First-principles data

- TeTi3 (#194): HSE12s (remark: doubtful: it includes the strain energy of another functional's geometry) ΔE relative to Pm-3n 67.60 meV per atom